tetragonal AgIn5Se8 (space group P-42m), temperature: 300 by Boltzmann equation in the hybrid HSE06 → average κL at 300 K (HSE06, BTE) 2.53 W m-1 K-1, phonon thermal conductivity κph in the direction where it is lowest, from the Boltzmann equation with HSE06 at 300 K 1.42 W m-1 K-1, max/min LTC anisotropy at 300 K (DFT-HSE06 + BTE) 2.17, average phonon linewidth-to-frequency ratio at 300 K from the Boltzmann transport equation with HSE06 1.95 %, proportion of lattice thermal conductivity due to interband phonon tunnelling at 300 K (Boltzmann transport, HSE06) 4.01 %
cubic Li2AgIn (space group F-43m) by r2SCAN → resistivity ρ at 300 K 8 μΩ·cm
tetragonal Cd2AsI (space group I-42d) by r2SCAN+rVV10 → formation energy per atom -0.3 eV atom⁻¹
trigonal Pt7Au2 (space group P-31m), neutral point defect V_Au by r2SCAN+rVV10 → E_f(VX) for the most electronegative element X 0.72 eV, change in total supercell magnetisation on introducing a vacancy 0.00 Bohr magnetons